DFT results

At the HISS level, Ba5AgZn4(1 1 0) (P4/mmm) (11.3 Å film) shows a calculated band gap of 0.00 eV.
At the PBEsol level, MgSc2Mn (P4/mmm) shows an energy of formation of -0.02 eV/atom.
At the r2SCAN+SOC level, In at the Ti position in γ-TiAl (P4/mmm) (1 in 16) shows a density of states within about 0.4 eV of the Fermi level of 0.759 states/eV per atom.
At the HISS level, Ti2Ni3Cu3(10-10) (R32) (5.9 Å film) shows a calculated band gap of 0.00 eV.
According to PBEsol, V4AgS8 (I-4m2) has a density of states within about 0.4 eV of the Fermi level of 0.870 states/eV per atom, a shear modulus (Hill average) of 18.57 GPa, a Young's modulus (Hill average) of 51.95 GPa, an elastic constant C11 of 99.60 GPa, an elastic constant C12 of 78.46 GPa and an elastic constant C44 of 27.08 GPa.
At the r²SCAN level, a neutral native As interstitial in Zr7As4 (P-1) (44-atom cell, Zr-rich) shows a defect formation energy of 4.30 eV.
At the r²SCAN level, VPO5 (P4/nmm) shows a calculated band gap of 1.83 eV.
According to HSE06, Sb at the S position (site 2 of 3) in Ge8S3Se5 (Pm) (1 in 6) (remark: doubtful: it includes the strain energy of another functional's geometry) has a substitution energy of 1.28 eV.
At the PET-MAD-S 1.6 (machine-learned potential) level, CuInSTe (Cc) shows an energy of formation of -0.49 eV/atom.
At the rev-vdW-DF2 level, a (100) film of YPd2Au8 (about 7 Å thick (on the ordered crystal's own axes), with Ag for the outermost Au) shows a work function of 4.86 eV.
At the MACE-MPA-0+D3(BJ) (machine-learned potential) level, Ge at the Al position in H6AlO4I (C2/c) (1 in 4) shows a substitution energy of 4.91 eV.
At the N12 level, a neutral Ag vacancy (site 1 of 2) in Ag2SnAsSe4 (P1) (32-atom cell, from the pure elements) (remark: doubtful: it includes the strain energy of another functional's geometry) shows a defect formation energy of 0.05 eV.